Simulation summary

transition-state theory on rev-vdW-DF2//r2SCAN+rVV10 run on clean (110) surface of molybdenum, tricarbonyl(trimethylenemethane)ruthenium adsorbed on a full inhibitor layer of pyridine (bound by pyridine → C5H4N* + ½ H2; 4.6 per nm²), less one molecule per cell,, 1.54 nm² periodic slab, gas held at 10 Pa (remark: not checked against measurements; with estimated vibrations) finished: log10 of the fractional coverage of physisorbed or chemisorbed intact molecules in equilibrium with the gas at 250 °C, not counting reactions = -10.2